Calculated properties

Q: What does r²SCAN+rVV10 give for HfRe2S3Se2Te [Cm, #8] (biaxially strained by -2.4% in the (001) plane, cell otherwise fixed) (remark: doubtful: two programs disagree under rev-vdW-DF2)?
A: The energy difference ΔE with respect to the unstrained lattice is 16.78 meV per atom.

Task: estimate the PET-MAD-S 1.6 (machine-learned potential) result for a sheet of B2NSb (+0.75% biaxial strain in its plane).
Answer: energy difference ΔE with respect to the unstrained lattice 1.145 meV per atom and average in-plane stress σ2D (+ tensile, − compressive) 0.739 N/m